Calculated properties

[Boltzmann equation in r2SCAN] zinc-blende CdTe (F-43m): fractional contribution of intermode tunnelling to κph at T = 300 K from the phonon Boltzmann equation in r2SCAN = 2.00 %, κL,max/κL,min at 300 K (r2SCAN, BTE) = 1.00, minimum principal component of κph(300 K) from the BTE at the r²SCAN level = 6.11 W m-1 K-1, average phonon linewidth-to-frequency ratio at 300 K from the Boltzmann transport equation with r2SCAN = 2.70 %, mean phonon thermal conductivity at 300 K calculated with the r2SCAN functional = 6 W m-1 K-1; vs experiment: thermal conductivity = 0.0628 W/(cm K) (zincblende, approximate)
[derived from HSE06 and from r2SCAN's bands fitted to HSE06's (with spin-orbit coupling)] AgCdGaTe3 (Cc), temperature: 300, bands: hse06, carriers: electrons, doping: 19: theoretical SOC-corrected band gap = 0.92 eV
[r2SCAN+rVV10] (10-11) rhombohedral Bi3ScSe6 surface (R-3, No. 148): surface energy σ = 0.42 J/m^2
[r2SCAN meta-GGA] Ti2ZnN (Cmcm): intrinsic London penetration depth from r²SCAN, with any correction for spin-orbit coupling = 77 nm, coherence length ξ of the defect-free superconductor from r2SCAN, with any correction for spin-orbit interaction = 333 nm, r2SCAN λ⟨ω²⟩ with spin-orbit correction where applied = 541 meV², logarithmic average phonon frequency ω_log = 24.1 meV